rutile titania (P4_2/mnm), Ti-site Tc, charge +2, spin 1/2, about C2 symmetry, nucleus: Ti with 6 O at 1.93 to 2.07 Å, 3.63 Å from the atom with the most spin, mean of 4 alike; r²SCAN on HSE06 geometries (remark: not checked against measurements); quadrupole coupling eQVzz/h of ⁴⁷Ti -21.8 MHz
rocksalt magnesia, complex formed by the Mg vacancy and Mg-site Ti, charge +1, spin 1/2, about Cs symmetry, nucleus: Ti with 6 O at 1.87 to 2.11 Å, part of the defect, 4.57 Å from the atom with the most spin; r²SCAN on HSE06 geometries (remark: not checked against measurements; HSE06, which gave the structure, may spread the hole too far); quadrupole coupling eQVzz/h of ⁴⁷Ti -15.5 MHz
tetragonal strontium titanium oxide, Ti-site Os, charge +3, spin 1/2, about C1 symmetry, nucleus: Ti with 6 O at 1.86 to 2.11 Å, 4.0 Å from the atom with the most spin, mean of 2 alike; DD-PBE0 on HSE06 geometries (remark: not checked against measurements; some of the distortion may be the host's own); quadrupole coupling eQVzz/h of ⁴⁷Ti 21.0 MHz